DFT results

Task: estimate the r2SCAN meta-GGA result for brittle cleavage parallel to the (111) crystallographic plane of NiGa intermetallic in Pm3̄m, No. 221 (remark: this method missed its lab check; leaves out plastic flow and lattice trapping).
Answer: Griffith fracture toughness K_Ic (min. over crack front orientations) 0.68 MPa m^0.5 and maximum Griffith mode-I fracture toughness over crack-front directions 0.73 MPa m^0.5

Q: What does r2SCAN meta-GGA give for brittle cleavage parallel to the (101̄1) crystallographic plane of Mg in P6₃/mmc, No. 194 (remark: this method missed its lab check; leaves out plastic flow and lattice trapping)?
A: The Griffith fracture toughness K_Ic (min. over crack front orientations) is 0.292 MPa m^0.5 and the maximum Griffith mode-I fracture toughness over crack-front directions is 0.302 MPa m^0.5.

Task: estimate the r2SCAN meta-GGA result for brittle cleavage parallel to the (101̄0) crystallographic plane of SiC in P6₃mc, No. 186 (6H phase) (remark: this method missed its lab check; may depend on the slab's thickness; leaves out plastic flow and lattice trapping).
Answer: Griffith fracture toughness K_Ic (min. over crack front orientations) 1.81 MPa m^0.5 and maximum Griffith mode-I fracture toughness over crack-front directions 1.85 MPa m^0.5

Q: What does r2SCAN meta-GGA give for brittle cleavage parallel to the (100) crystallographic plane of ScN (scandium nitride) in Fm3̄m, No. 225 (remark: this method missed its lab check; leaves out plastic flow and lattice trapping)?
A: The mode I Griffith fracture toughness is 1.05 MPa m^0.5.